Calculated properties

r2SCAN molecular dynamics predicts that the recoil ejection of Cl from the surface of ruthenium (0001) (clean starting surface, added chlorine coverage 4.0 nm⁻²) (outermost Cl atom with 3 Cl-Ru bonds to the surface, 4.087 eV recoil along the outward surface normal, 0.76 nm² cell, 0 K, single trajectory) has a maximum attractive force on the departing Cl atom of 2.06 eV/Å, a height of the Cl atom above its initial position when the force peaks of 0.68 Å, an ejection angle from the surface normal as the Cl clears the surface of 1 °, a parallel kinetic energy E∥ of Cl on clearing the surface of 0.00 eV, a kinetic energy Ek of the slab as the chlorine atom comes free of the surface of 0.03 eV and a maximum displacement magnitude among slab atoms when the Cl recoil has just cleared the surface of 0.08 Å. r2SCAN molecular dynamics predicts that the recoil ejection of Cl from the surface of Si(100)-(2×1), with one H on each dimer atom, then modified (H replaced by Cl: 3.4 per nm²) (kick along the outward normal to the Cl atom, which has 1 Cl-Si bond to the surface and is outermost, 1.18 nm² cell at 0 K, one trajectory after a recoil of 5.028 eV) has a maximum attractive force on the departing Cl atom of 2.64 eV/Å, a height of the Cl atom above its initial position when the force peaks of 0.60 Å, an ejection angle from the surface normal as the Cl clears the surface of 19 °, a parallel kinetic energy E∥ of Cl on clearing the surface of 0.05 eV, a kinetic energy Ek of the slab as the chlorine atom comes free of the surface of 0.35 eV and a maximum displacement magnitude among slab atoms when the Cl recoil has just cleared the surface of 0.26 Å. r2SCAN molecular dynamics gives the recoil ejection of Cl from the surface of copper (100) (clean starting surface, added chlorine coverage 3.9 nm⁻²) (outermost Cl atom with 4 Cl-Cu bonds to the surface, 3.758 eV recoil along the outward surface normal, 1.01 nm² cell, 0 K, single trajectory) (remark: the fragment may still share charge with the slab where its flight was stopped) a maximum attractive force on the departing Cl atom of 1.64 eV/Å, a height of the Cl atom above its initial position when the force peaks of 0.76 Å, an ejection angle from the surface normal as the Cl clears the surface of 0 °, a parallel kinetic energy E∥ of Cl on clearing the surface of 0.00 eV, a kinetic energy Ek of the slab as the chlorine atom comes free of the surface of 0.05 eV and a maximum displacement magnitude among slab atoms when the Cl recoil has just cleared the surface of 0.14 Å. r2SCAN molecular dynamics gives the recoil ejection of Cl from the surface of Si0.5Ge0.5(100)-(2×1), with one H on each dimer atom, then modified (H replaced by Cl: 6.5 per nm²) (outward normal impulse on an outermost chlorine atom bound to 1 surface germanium atom, recoil energy 4.014 eV, one trajectory in a 1.22 nm² simulation cell at 0 K) a maximum attractive force on the departing Cl atom of 2.34 eV/Å, a height of the Cl atom above its initial position when the force peaks of 0.58 Å, an ejection angle from the surface normal as the Cl clears the surface of 20 °, a parallel kinetic energy E∥ of Cl on clearing the surface of 0.05 eV, a kinetic energy Ek of the slab as the chlorine atom comes free of the surface of 0.15 eV and a maximum displacement magnitude among slab atoms when the Cl recoil has just cleared the surface of 0.41 Å.